Computed values

Crystal & System & Method & Remark & Arrhenius parameter E_a of molecular desorption at 250 °C [eV] & Decadic logarithm of the molecular desorption rate constant in s⁻¹ at 150 °C & Decadic logarithm of the molecular desorption rate constant in s⁻¹ at 250 °C \\
\hline
amorphous SiO₂ surface bearing 4.1 OH groups per nm² & dicarbonyl(cyclopentadienyl)(ethyl)ruthenium adsorbed on a full inhibitor layer of (dimethylamino)trimethylsilane (bound by SiMe3(NMe2) + H* → SiC3H9* + C2H7N; 2.8 per nm²), less one molecule per cell,, 1.45 nm² cell & transition-state theory on rev-vdW-DF2//r2SCAN+rVV10 & not checked against measurements; one patch of a glass that a learned potential made; the slab has a lower form; with estimated vibrations & 0.56 & 11.3 & 12.6 \\